Calculated properties

Within rSCAN, Ru3Ti (space group Pm-3m) is found to have a density of electronic states g(E) within roughly 0.2 eV on either side of the Fermi level of 1.096 states/eV per atom and an average band velocity magnitude at E_F of 4.583 10⁵ m/s.

Within WC, NbCoPdSi2 (space group I-4m2) is found to have a density of electronic states g(E) within roughly 0.2 eV on either side of the Fermi level of 0.679 states/eV per atom, a spin polarisation of the electronic states near the Fermi level of 20.05 % and a maximum site-projected spin moment of 0.307 Bohr magnetons.

HfS (space group P63/mmc) (lattice parameters set to TiS values) was studied in DFT-PBEsol, where its density of electronic states g(E) within roughly 0.2 eV on either side of the Fermi level equals 0.360 states/eV per atom, its average band velocity magnitude at E_F equals 4.738 10⁵ m/s, its orientationally averaged unscreened plasma frequency equals 4.707 eV, its ħω_p,ab equals 4.697 eV, its ω_p ∥ c equals 4.727 eV and its direction-averaged ρλ equals 13.53 10⁻¹⁶ Ω m².

Within r2SCAN-L, SrLaAgAl (space group F-43m) (on the lattice of SrLaAgSn) is found to have a density of electronic states g(E) within roughly 0.2 eV on either side of the Fermi level of 0.788 states/eV per atom and an average band velocity magnitude at E_F of 3.713 10⁵ m/s.

Within DFT (LDA), AlCuCa (space group P4/nmm) is found to have a density of electronic states g(E) within roughly 0.2 eV on either side of the Fermi level of 0.515 states/eV per atom.

SnNBr (space group P4/nmm) was studied in DFT-HSE06 (remark: doubtful), where its density of electronic states g(E) within roughly 0.2 eV on either side of the Fermi level equals 0.301 states/eV per atom.

NiCu3Ag2 (space group P-3m1) (+2% uniaxial strain along [0001], other dimensions held) was studied in r2SCAN+SOC, where its density of electronic states g(E) within roughly 0.2 eV on either side of the Fermi level equals 0.456 states/eV per atom, its strain energy E_s equals 3.768 meV per atom and its uniaxial tensile stress (negative in compression) equals 4.120 GPa.

Within TM, Rh2BaAs2 (space group I4/mmm) (lattice parameters set to BaRh2P2 values) is found to have a density of electronic states g(E) within roughly 0.2 eV on either side of the Fermi level of 0.517 states/eV per atom.

Within v2-sregTM, GaIn4AsSb4 (space group R3m) is found to have a density of electronic states g(E) within roughly 0.2 eV on either side of the Fermi level of 0.040 states/eV per atom.

Within r2SCAN+rVV10, ZrFe4Au (space group F-43m) (-1.5% biaxial strain in the (001) plane, other dimensions held) is found to have a density of electronic states g(E) within roughly 0.2 eV on either side of the Fermi level of 0.411 states/eV per atom, a spin polarisation of the electronic states near the Fermi level of -16.12 % and a maximum site-projected spin moment of 2.606 Bohr magnetons.

CoRuHfSc (space group F-43m) was studied in DFT-r2SCAN, where its density of electronic states g(E) within roughly 0.2 eV on either side of the Fermi level equals 0.356 states/eV per atom, its average band velocity magnitude at E_F equals 3.812 10⁵ m/s, its orientationally averaged unscreened plasma frequency equals 3.282 eV and its direction-averaged ρλ equals 23.79 10⁻¹⁶ Ω m².

Within WC, NiCo2Nb (space group P4/mmm) is found to have a density of electronic states g(E) within roughly 0.2 eV on either side of the Fermi level of 0.653 states/eV per atom, an average band velocity magnitude at E_F of 2.421 10⁵ m/s, a spin polarisation of the electronic states near the Fermi level of -54.02 % and a maximum site-projected spin moment of 0.405 Bohr magnetons.

Within DFT-HSE06, NbBe2 (space group P6/mmm) is found to have a density of electronic states g(E) within roughly 0.2 eV on either side of the Fermi level of 0.284 states/eV per atom, an average band velocity magnitude at E_F of 6.152 10⁵ m/s, a Voigt–Reuss–Hill shear modulus of 145.7 GPa, an isotropic Young's modulus in the Voigt–Reuss–Hill (VRH) scheme of 339.8 GPa, an elastic constant C11 of 332.5 GPa and an elastic constant C12 of 30.78 GPa.

Within r2SCAN+D3(BJ)-ATM, Hf2TiB6 (space group P6/mmm) (lattice parameters set to ScHf2B6 values) is found to have a density of electronic states g(E) within roughly 0.2 eV on either side of the Fermi level of 0.115 states/eV per atom.

Within DFT-HSE06, OsMnSi4 (space group P4/mmm) is found to have a density of electronic states g(E) within roughly 0.2 eV on either side of the Fermi level of 0.230 states/eV per atom, a Voigt–Reuss–Hill shear modulus of 145.1 GPa, an isotropic Young's modulus in the Voigt–Reuss–Hill (VRH) scheme of 352.6 GPa, an elastic constant C11 of 408.7 GPa, an elastic constant C12 of 89.80 GPa and an elastic constant C13 of 94.28 GPa.

ZrRu4Al3 (space group P4/mmm) was studied in DFT (LDA), where its density of electronic states g(E) within roughly 0.2 eV on either side of the Fermi level equals 0.717 states/eV per atom.